Computed values

Task: estimate the DFT (PBEsol) result for HfAu2 (I4/mmm).
Answer: lowest zone-centre optic mode frequency (negative when imaginary) 99.93 1/cm